| Crystal | System | Functional | Remark | Segregation energy from an interstitial site in bulk NiAl (negative if bound) (most stable site) [eV] |
|---|---|---|---|---|
| interstitial F at the Σ7 (321)[-111] symmetric tilt grain boundary in CsCl-type NiAl | 0.92 nm² per solute atom | r2SCAN | not checked against measurements | -1.88 |
| interstitial C at the coincidence interface of NiAl(110) with Ta-terminated WC-type TaN(0001) | one solute atom per 1.51 nm², matched at 13:20 surface cells, rotated by 16.1°, TaN strained by 1.5% and -0.6% | PBEsol | not checked against measurements; an idealized interface, with no sites tried inside the TaN | -2.99 |